When the splitting of a free, rearranged ScI2(OH)⁺ ion into neutral ScI(OH) and a singly charged iodine cation is calculated with ωB97M-V//ωB97X-D3(BJ) (remark: not checked against measurements; includes a large, rough spin-orbit shift), the dissociation energy at 0 K is 5.02 eV.
When the gas-phase dissociative electron attachment e⁻ + BiOF → BiF⁻ + O is calculated with ωB97M-V//ωB97X-D3(BJ) (remark: not checked against measurements), the thermodynamic threshold energy at 0 K is 2.00 eV.
When the reaction W(CH3)6* → W(CH2)(CH3)5* + H* on W(110) is calculated with harmonic transition-state theory on r2SCAN+rVV10//rev-vdW-DF2 (remark: the same calculation in rev-vdW-DF2 missed its lab check on barriers; a reactant or product has no intact minimum), the base-10 logarithm of the forward reaction rate constant in s⁻¹ at 200 °C is 9.1, the base-10 logarithm of the forward reaction rate constant in s⁻¹ at 300 °C is 9.7, the base-10 logarithm of the forward reaction rate constant in s⁻¹ at 400 °C is 10.1 and the log₁₀ of the surface reaction probability per collision from the gas phase at 300 °C is 0.0.
When SiCl4* → SiCl3* + Cl* on Si-terminated C54-TiSi2(111) (8.8 preadsorbed Si/nm²) (cell cross-section 1.36 nm^2) is calculated with optB88-vdW//rev-vdW-DF2 (remark: not checked against measurements), the energy change of the surface reaction, each species adsorbed on its own is -0.58 eV.
When an intact O2 molecule in the interstitial space of amorphous In–Ga–Zn oxide (In/Ga/Zn = 2/1/2) (E_F at CBM, vs. O2(g), site bordering a void, molecular O2 with S = 1 for q = 0, one O without metal bonds, the other with O–Zn bond length 2.32 Å) is calculated with HSE06 hybrid DFT (remark: a learned potential made the glass; not checked against measurements, and a related check on crystals missed; without dispersion; one site in one model), the E_form, charge state 0 is 1.42 eV and the E_form, charge state -2 is 0.17 eV.
When H on O's site in a stack of amorphous Al2O3 between TiN(001) electrodes with 5.2 more O per nm² (d = 1.8 Å from the electrode's outermost plane, interface 1, 2 Al + 1 Ti coordination, 8.6×10¹³ cm^-2) is calculated with DFT (PBEsol) (remark: one site in one model; only its sign was checked against measurements), the electron Schottky barrier shift (positive if the effective work function rises) is -0.10 eV.
When CH3I(ads) → CH3(ads) + I(ads) on Si-terminated RhSi(011) (MnP type, axes b < a < c) is calculated with r2SCAN+rVV10//rev-vdW-DF2 (remark: not checked against measurements), the energy change of the surface reaction, each species adsorbed on its own is -1.74 eV.
When an In atom (neighbours O at 2.11, 2.12, 2.18, 2.19, 2.29 and 2.44 Å; nearest metal Ga at 2.97 Å; 2.44 Å from the defect) at an O vacancy (charge +1; the missing O was bonded to 1 In and 3 Ga; nearest metals Ga at 1.6 Å, Ga at 1.8 Å, Ga at 2.3 Å, In at 2.4 Å and Ga at 3.2 Å) in amorphous In-Ga-Zn oxide (In:Ga:Zn = 1:3:2) is calculated with LAK on r2SCAN geometries (remark: not checked against measurements; a learned potential made the glass; the isotropic part lacks core polarization; this form is never the stable one in HSE06), the Fermi contact term for ¹¹⁵In is -45.7 MHz, the smallest-magnitude principal value of the ¹¹⁵In hyperfine tensor is -43.4 MHz, the intermediate-magnitude principal value of the ¹¹⁵In hyperfine tensor is -46.1 MHz and the ¹¹⁵In hyperfine coupling tensor principal component (largest in magnitude) is -47.6 MHz.
We ran ωB97M-V//r2SCAN+rVV10 with a CCSD(T) cluster correction on the reaction Cl* + H* → HCl(g) (recombinative desorption) at the two atoms of one dimer (Si-Cl and Si-H) on otherwise H-covered 2×1 Si(001) under an in-plane strain of −1.5% (periodic surface cell, 2.29 nm²) (remark: not checked against measurements) and found that its E_rxn to fully separated products is 3.06 eV, its reaction energy to the adsorbed products, before desorption is 2.82 eV and its desorption energy of the gaseous product is 0.24 eV.
We ran r2SCAN+rVV10 on Ca-alloyed RP Sr4Ti3O10 (4 Sr → Ca per 2 f.u.) (lowest arrangement found, stress-free, space group Aea2) (remark: not checked against measurements; the Ruddlesden-Popper cell can't hold tilts that may lower it) and found that its effective number of nearest neighbors around Sr is 11.1, its maximum deviation of strontium from its ideal crystallographic position is 0.04 Å, its mean Ti–X distance (X = bonded atom) is 1.949 Å, its shortest Ti–ligand distance is 1.906 Å, its effective number of nearest neighbors around Ti is 5.9 and its maximum deviation of titanium from its ideal crystallographic position is 0.20 Å.
When gaseous MnCp2 (name: bis(cyclopentadienyl)manganese) is calculated with ωB97X-D3(BJ) (remark: a ground state's spin is unsure), the Hirshfeld charge q(Mn) is 0.10 e, the net Hirshfeld charge per cyclopentadienyl (Cp) ligand is -0.05 e, the unpaired spin population on manganese from Hirshfeld analysis is 0.96 and the Hirshfeld spin population on each cyclopentadienyl ligand is 0.02.
We ran r2SCAN+rVV10 on one H2 molecule in amorphous HfSiO4 (remark: not checked against measurements; a learned potential made the glass; in some cells the top is approximate, as no saddle converged) and found that its 5-cell median of the bottleneck energy on the easiest permeation path through the glass, relative to the permeant in vacuum is 0.55 eV, its activation energy for permeation with ZPE correction (peak of the most favourable route through the glass, measured from the free gas, median across 5 cells) is 0.69 eV, its energy barrier for diffusion along the easiest path through the glass (highest point minus lowest-energy site, median of 5 supercells) is 0.71 eV and its ZPVE-corrected diffusion energy barrier (top of the easiest percolation path through the glass, lowest-energy site taken as zero, median over 5 cells) is 0.76 eV.